Simulation summary

Compound, Symmetry, Case, Functional, Result
(0001)-oriented BaCaAu₂In₂ surface, P-3m1, "outermost layer half a layer of Ba, subsurface AuIn", r2SCAN, "surface relaxation Δz of the outer Ba atoms (relative to the slab center, outward positive) -0.43 angstrom"
(011)-oriented Ca₃SiO surface, Imma, "outermost layer half a layer of O, subsurface 2 Ca", r2SCAN, "surface relaxation Δz of the outer O atoms (relative to the slab center, outward positive) -0.35 angstrom"
(0001)-oriented BaAl₂Si₂O₈ surface, P-3, "outermost layer half a layer of Ba, subsurface 3 O", r2SCAN, "surface relaxation Δz of the outer Ba atoms (relative to the slab center, outward positive) -0.72 angstrom"
(100)-oriented TiNbO₄ surface, I4₁md, "outermost layer O, subsurface TiNbO₂", r²SCAN+U, "surface relaxation Δz of the outer O atoms (relative to the slab center, outward positive) -0.05 angstrom"
(01-12)-oriented Chevrel phase CdMo₆S₈ surface, -, "outermost layer S, subsurface S and Mo", r2SCAN, "surface relaxation Δz of the outer S atoms (relative to the slab center, outward positive) 0.12 angstrom"
(111)-oriented cubic ZrC surface, -, "outermost layer half a layer of Zr, subsurface C", r2SCAN, "surface relaxation Δz of the outer Zr atoms (relative to the slab center, outward positive) -0.26 angstrom"
(001)-oriented SrPd surface, Cmcm, "outermost layer SrPd, subsurface SrPd", r2SCAN, "surface relaxation Δz of the outer Pd atoms (relative to the slab center, outward positive) -0.15 angstrom; surface relaxation Δz of the outer Sr atoms (relative to the slab center, outward positive) 0.02 angstrom"
(101)-oriented ZrMnIr surface, Imma, "outermost layer half a layer of Mn, subsurface Zr", r2SCAN, "surface relaxation Δz of the outer Mn atoms (relative to the slab center, outward positive) 0.05 angstrom"
(101)-oriented MgCuAs surface, P4/nmm, "outermost layer Mg, subsurface Cu", r2SCAN, "surface relaxation Δz of the outer Mg atoms (relative to the slab center, outward positive) -0.41 angstrom"
(111)-oriented Ca₃MnN₃ surface, Cmcm, "outermost layer Ca, subsurface Ca and N", r2SCAN, "surface relaxation Δz of the outer Ca atoms (relative to the slab center, outward positive) -0.16 angstrom"
(101)-oriented rutile SnO₂ surface, P4₂/mnm, "outermost layer O, subsurface Sn", r2SCAN, "surface relaxation Δz of the outer O atoms (relative to the slab center, outward positive) 0.02 angstrom"
(0001)-oriented MnNi₄Ga₃ surface, R-3m, "outermost layer half a layer of Ga, subsurface Ni", r2SCAN, "surface relaxation Δz of the outer Ga atoms (relative to the slab center, outward positive) -0.08 angstrom"
(110)-oriented NaIO₂F₂ surface, Cmcm, "outermost layer half a layer of Na, subsurface F", r2SCAN, "surface relaxation Δz of the outer Na atoms (relative to the slab center, outward positive) -0.84 angstrom"
(010)-oriented C₈H₈Br₂CoN₂S₂ surface, C2/c, "outermost layer 2 Br, subsurface 4 H", r²SCAN+rVV10, "surface relaxation Δz of the outer Br atoms (relative to the slab center, outward positive) 0.01 angstrom"
(001)-oriented BaSn(PO₄)₂ surface, C2/m, "outermost layer half a layer of Ba, subsurface O", r2SCAN, "surface relaxation Δz of the outer Ba atoms (relative to the slab center, outward positive) -0.34 angstrom"
Ba5In5O12, P-1, "(001) surface, ending in half a plane of O over BaInO", r2SCAN, "surface relaxation Δz of the outer O atoms (relative to the slab center, outward positive) -0.35 angstrom"